{"compound": "a-HfO₂ (6.7 OH/nm²)", "system": "tetrakis(dimethylamido)hafnium adsorbed on a full inhibitor layer of imidazole (bound by imidazole + OH* → C3H3N2* + H2O; 3.3 per nm²), surface cell area 1.19 nm²", "method": "transition-state theory on ωB97M-V//r2SCAN+rVV10", "remark": "not checked against measurements; one patch of a glass that a learned potential made; with estimated vibrations", "activation energy for molecular desorption from the Arrhenius equation at 250 °C [eV]": 1.54, "log10 k_des (k_des in s⁻¹) for desorption of the intact molecule at 150 °C": 3.3, "log10 k_des (k_des in s⁻¹) for desorption of the intact molecule at 250 °C": 6.8, "log10 k_des (k_des in s⁻¹) for desorption of the intact molecule at 350 °C": 9.2}